[DD-PBE0 on HSE06 geometries] wurtzite AlN, C–Ge defect pair (CN–GeAl), charge +1, spin 1/2, about Cs symmetry: spin population summed over all Al atoms = 0.11 electrons, spin population summed over all C atoms = 0.61 electrons, spin population summed over all Ge atoms = 0.00 electrons, spin population summed over all N atoms = 0.28 electrons
[PBEsol on HSE06 geometries] alpha-Al2O3 [R-3c], Si on Al's site next to Si on Al's site, charge +1, spin 1/2, about C1 symmetry (remark: this charge is never the stable one): spin population summed over all Al atoms = 0.05 electrons, spin population summed over all O atoms = 0.47 electrons, spin population summed over all Si atoms = 0.48 electrons